Simulation summary

diamond cubic elemental silicon [Fd3̄m], B–vacancy pair, charge +1, C3v symmetry, local vibrational mode: the only one, 2-fold degenerate
functional: RPBE at r2SCAN's lattice
vibrational wavenumber in the harmonic approximation using a cell with 64 sites and a single k point: 690 1/cm

alpha-quartz silicon dioxide, O self-interstitial adjacent to C on the Si site, charge 0, C1 symmetry, local vibrational mode: the 3rd highest of 5, mainly a stretch of O-O, in a phonon gap
functional: RPBE at r2SCAN's lattice
remark: its lab check passed, but had no case like this
wave number within the harmonic approximation: 916 1/cm